{"formula": "Mn3LiBr8", "sg": "R-3m, rhombohedral", "xc": "HSE06", "theoretical band gap in one spin channel [eV]": 4.54}
{"formula": "Rb2Ni2NpS4", "sg": "C2/m", "xc": "HSE06", "theoretical band gap in one spin channel [eV]": 2.93}
{"formula": "Eu3MoO6", "sg": "R-3", "xc": "HSE06", "theoretical band gap in one spin channel [eV]": 4.76}
{"formula": "PuFeF6", "sg": "P-1, triclinic", "xc": "HSE06", "theoretical band gap in one spin channel [eV]": 7.89}